We ran DFT-HSE06 on NaBa8Ag7Te8F8 (I-4m2) and found that its calculated Eg is 2.59 eV.

When MoOF3 (Cmcm) is calculated with HSE06+D3, the calculated Eg is 0.88 eV.

We ran DFT-HSE06 on Ag2BeGeS4 (I-4) and found that its calculated Eg is 2.70 eV.

We ran HSE06+D3 on GeSe2 (P42/nmc) and found that its calculated Eg is 1.15 eV. As measured, GeSe2 (amorphous) has an optical gap of 2.2 eV (optical absorption).

When Ca2Ga2GeO7 (P21) is calculated with DD-r2SCANH with spin-orbit coupling, the calculated Eg is 6.68 eV.

We ran DFT-HSE06 on BiInTe (C2/m) and found that its calculated Eg is 0.61 eV.

We ran r2SCAN+U+rVV10 on double perovskite NiMnSc2O6 and found that its calculated Eg is 2.17 eV.

We ran DFT-HSE06 on Ba2CdAs2 (Ibam) and found that its calculated Eg is 1.25 eV.

When LaCu4 (I-4m2) is calculated with DFT-r2SCAN, the calculated Eg is 0.00 eV.

We ran r2SCANh on Ti8SiO3(CO3)15 (P1) and found that its calculated Eg is 3.38 eV.

We ran DFT-r2SCAN on TaO(AsO4) (Pnma) and found that its calculated Eg is 3.69 eV.

When MgIn2Te2Se2 (P-3m1) is calculated with HSE06+D3, the calculated Eg is 2.10 eV.